Computed values

HSEsol run on YZnSn2 (P4/nmm), (100) surface, 4.3 Å film (remark: doubtful: it includes the strain energy of another functional's geometry) finished: specific surface energy = 1.0 J/m2
GGA-PBEsol run on VW2Fe4Ga (Pmmm) finished: V3Fe4Ga–W3Fe4Ga mixing energy (Pmmm endmembers as reference) = 23.82 meV/atom, νH = 0.363, polycrystalline longitudinal elastic wave velocity vl = 5.409 km s⁻¹, isotropic aggregate VS = 2.507 km s⁻¹, ΘD (elastic) = 363.9 K
HSE12s run on AsSe5Y6 (C2/m, monoclinic), (0 1 0)-oriented surface, 18.1 Å slab finished: computed bandgap energy = 0.0 eV
GGA-PBEsol run on L12 Fe3Pt, Bi on the Fe site (Bi(Fe)), 1 out of 24 (remark: doubtful) finished: ΔE_sub = 1.2 eV
r²SCAN run on Au2BaCa2 (I4/mmm, tetragonal), (1 0 0)-oriented surface, 9.6 Å slab (remark: doubtful) finished: density of states within about 0.2 eV of the Fermi energy = 0.674 states/eV per atom
TASK run on Cd4S5Zn, (010)-cut slab, film thickness ~10 Å, {110}-oriented with respect to the parent cubic axes finished: electron affinity = 3.2 eV
HSEsol run on Ag8GaZn2 (C2/m, monoclinic), (0 0 1)-oriented surface, 12.2 Å slab finished: computed bandgap energy = 0.0 eV
r2SCAN+rVV10 run on Sc2FeC2 (C2/m), (010) surface, 9.2 Å film finished: density of states within about 0.2 eV of the Fermi energy = 0.451 states/eV per atom, spin polarisation in the vicinity of the Fermi level = 3.37 %, maximum spin magnetic moment on a single atom = 1.958 μ_B
PBEsol+DMFT run on WMnFe4 (F-43m), neutral W vacancy, 24-atom cell finished: largest screened d-shell local moment in the paramagnetic phase = 3.493 μ_B, maximum short-time (τ = 0) d-shell moment = 3.675 μ_B
vdW-DF2 run on CsIO6Ti (P312, trigonal), (11-20)-oriented surface, 10.4 Å slab finished: electron affinity = 5.6 eV
BEEF-vdW run on Sc2ZrIn (I4/mmm), (100) surface, 10.9 Å film finished: specific surface energy = 1.4 J/m2
MACE-MPA-0 (machine-learned potential) run on Mg6IrPd2 (P-3m1), neutral Mg vacancy (next to 3 Ir, 7 Mg and 4 Pd), 36-atom cell, from the pure elements finished: defect formation energy = 0.1 eV